Calculated properties

La11Rh4In9 (space group Cmmm) | PBEsol | elastic shear modulus 29 GPa | Young's modulus E 74 GPa
Y2MgS4 (space group Pnma) | r2SCAN | elastic shear modulus 28 GPa | Young's modulus E 74 GPa
B3Pt4 (space group C2/c, monoclinic) | r2SCAN | elastic shear modulus 33 GPa | Young's modulus E 94 GPa
K3Mn2O8 (space group R-3m) | r²SCAN+U | elastic shear modulus 16 GPa | Young's modulus E 42 GPa